- otherwise H-covered Si(001)-(2×1) with SB steps (rebonded), reaction SiH4(g) → SiH3* + H* (dissociative adsorption; SiH3 goes to the Ge atom and H to the Si atom) at two neighbouring rebonded atoms at a step's foot (bare Si and bare Ge), A = 4.73 nm² per surface cell: r2SCAN+rVV10 interatomic distance of the newly created Si-Ge bond in the reaction product 2.37 Å, interatomic distance of the newly created H-Si bond in the reaction product 1.49 Å
- otherwise H-terminated Ge(110), reaction SiH3Cl(g) → SiH2Cl* + H* (dissociative adsorption) at two bonded surface atoms (bare Ge and bare Ge), A = 1.36 nm² per surface cell: r2SCAN+rVV10 interatomic distance of the newly created Si-Ge bond in the reaction product 2.39 Å, interatomic distance of the newly created H-Ge bond in the reaction product 1.54 Å